DFT results

ZnTe in F-43m, coherent twin boundary on (111), a rotation twin, repeated every 36 Å | TASK on r2SCAN geometries (remark: not checked against measurements; a shift away from the gap comes only from the repetition) | theoretical band-gap shrinkage: -0.002 eV | ΔE_VBM (E_VBM minus that of the perfect crystal): 0.005 eV | conduction band minimum relative to that of the pristine bulk: 0.006 eV
SiC in P63mc, (2,3) stacking fault on (0001), 6H polytype, Zhdanov symbol read towards the Si-terminated face, fault-fault separation of 43 Å | TASK on r2SCAN geometries (remark: not checked against measurements) | theoretical band-gap shrinkage: 0.021 eV | ΔE_VBM (E_VBM minus that of the perfect crystal): 0.004 eV | conduction band minimum relative to that of the pristine bulk: -0.017 eV
InAs in F-43m, CTB on (111), rotation twin, +2% biaxial in-plane strain (tension positive), recurring with a period of 35 Å | r2SCAN (remark: not checked against measurements) | theoretical band-gap shrinkage: 0.164 eV | ΔE_VBM (E_VBM minus that of the perfect crystal): 0.157 eV | conduction band minimum relative to that of the pristine bulk: -0.007 eV
BAs in F-43m, coherent twin boundary on (111), a rotation twin, under 3% tensile strain along the plane's normal, counting the work against that constant stress, repeated every 34 Å | HSE06 on r2SCAN geometries (remark: not checked against measurements; a shift away from the gap comes only from the repetition) | theoretical band-gap shrinkage: -0.046 eV | ΔE_VBM (E_VBM minus that of the perfect crystal): 0.020 eV | conduction band minimum relative to that of the pristine bulk: 0.065 eV
ZnO in P63mc, IDB* inversion domain boundary on (10-10), 2% biaxial tensile strain in the plane, periodic repeat of 30 Å | r2SCAN (remark: not checked against measurements; a shift away from the gap comes only from the repetition) | theoretical band-gap shrinkage: -0.010 eV | ΔE_VBM (E_VBM minus that of the perfect crystal): 0.004 eV | conduction band minimum relative to that of the pristine bulk: 0.014 eV
AlSb in F-43m, intrinsic stacking fault on (111), under 3% compressive strain along the plane's normal, counting the work against that constant stress, repeated every 48 Å | TASK on r2SCAN geometries (remark: not checked against measurements; a shift away from the gap comes only from the repetition) | theoretical band-gap shrinkage: -0.015 eV | ΔE_VBM (E_VBM minus that of the perfect crystal): -0.006 eV | conduction band minimum relative to that of the pristine bulk: 0.009 eV
Si in P63/mmc, I3 stacking fault, also called T2, on the (0001) plane, repeat distance 51 Å | TASK on r2SCAN geometries (remark: not checked against measurements; a shift away from the gap comes only from the repetition) | theoretical band-gap shrinkage: -0.024 eV | ΔE_VBM (E_VBM minus that of the perfect crystal): -0.022 eV | conduction band minimum relative to that of the pristine bulk: 0.001 eV
BN in F-43m, laterally shifted antiphase boundary on (110), laterally translated relative to the ideal structure, repeat distance of 30 Å | TASK on r2SCAN geometries (remark: not checked against measurements) | theoretical band-gap shrinkage: 0.080 eV | ΔE_VBM (E_VBM minus that of the perfect crystal): 0.024 eV | conduction band minimum relative to that of the pristine bulk: -0.057 eV